When one Ar atom in glassy CaMgSi2O6 (site of lowest insertion energy in one supercell, nearest atom of the unperturbed glass 2.84 Å from its center, tightest contact Ar–O 2.93 Å, thermal motion neglected) is calculated with r2SCAN+rVV10 (remark: a learned potential made the glass), the Ar Bader charge is -0.02 e, the Δr_max of the host atoms is 0.11 angstrom and the strain energy of the glass network is 0.02 eV.
When one Ar atom in glassy Ta3N5 (site of lowest insertion energy in one supercell, nearest atom of the unperturbed glass 0.3 Å from its center, tightest contact Ar–Ta 2.81 Å, thermal motion neglected) is calculated with r2SCAN+rVV10 (remark: a learned potential made the glass; bonds of the glass change), the Ar Bader charge is -0.04 e, the Δr_max of the host atoms is 2.70 angstrom, the strain energy of the glass network is 1.49 eV and the residual strain energy after gas removal is 1.37 eV.
When a single Ar atom inserted into amorphous MoN (in one cell, at the most stable site, with nearby atoms N 2.45, N 2.64, Mo 2.68, N 2.71, Mo 2.72, N 2.79, Mo 3.03, Mo 3.08, Mo 3.14, Mo 3.35, Mo 3.37, Mo 3.42 Å away) is calculated with r2SCAN meta-GGA (remark: a most stable site has a host atom moved to another place, and a lower one may have been missed; a learned potential made the glass), the Ar Bader charge is -0.08 e, the approximate partial volume of Ar is 23.2 Å^3 and the max. host atom displacement (N moves most) is 2.04 angstrom.
We ran r2SCAN meta-GGA on Ar migration by the interstitial mechanism in TaN (space group P-6m2) (at rest Ar takes a site of N and pushes that atom out, at the highest saddle for diffusion along [001], Ar next to 3 N and 6 Ta) and found that its Bader charge on Ar is -0.57 e and its Bader atomic volume of argon is 10.4 Å^3.